compound	space group	system	method	remark	result
Ca2GeIr2Si	P4mm	-	vdW-DF2	-	electronic DOS in a window of about ±0.4 eV centered on the Fermi energy 0.490 states/eV per atom
strontium cobalt gold nitride (Sr2CoAuN)	P4/mmm	neutral antisite Co on the Au sublattice, 30-atom cell	r²SCAN	doubtful	mean radial displacement of the defect's first coordination shell (positive outward) -0.006 Å; largest atomic shift in the host crystal 0.071 Å
LaIrPtGa2 intermetallic	Cmme	Sn at the Ga position (5-fold site), 1 in 12	GGA-PBEsol	-	electronic DOS in a window of about ±0.4 eV centered on the Fermi energy 0.545 states/eV per atom
CdSSeTeZn2	Cm	-	GGA-PBEsol	-	mixing energy relative to CdZn2STe2 and CdZn2SSe2 in the P3m1 structure 5.951 meV/atom
CsK2Pt2RbTe4	C2	-	LDA	doubtful: it includes the strain energy of another functional's geometry	mixing energy relative to RbKPtTe2 and CsKPtTe2 in the Imm2 structure 0.658 meV/atom
In2GaP2As	Cm	neutral Ga vacancy, 36-atom cell	SOGGA	-	computed widest DOS gap near the Fermi level EF 0.414 eV; computed E_LUMO − E_HOMO 0.000 eV
ZrTiPdIn intermetallic	P4mm	(110)-oriented surface, 12.8 Å film	HSE	-	electronic DOS in a window of about ±0.2 eV centered on the Fermi energy 0.604 states/eV per atom
S3SeSn2	P-1	2D slab, 1 layer	r2SCAN+rVV10	doubtful	direction-averaged hole mass mh (harmonic mean) 0.476 m0
lanthanum platinum gallium silicide (La2Pt3GaSi4)	C222	-	SG4	-	electronic DOS in a window of about ±0.4 eV centered on the Fermi energy 0.336 states/eV per atom
tungsten(IV) oxide (WO2)	Fm-3m	(110)-oriented surface, 3.5 Å film	GGA-PBEsol	-	surface energy per unit area 1.01 J m⁻²
Ni5Cu intermetallic	P4/mmm	(110)-oriented surface, 3.5 Å film	HSE12s	-	computed bandgap energy 0.00 eV
YAuCuIn intermetallic	-	slab cut parallel to the (110) plane, about 10 Å thick, with Pt for the outermost Au	HSE	-	E_vac − EF 3.71 eV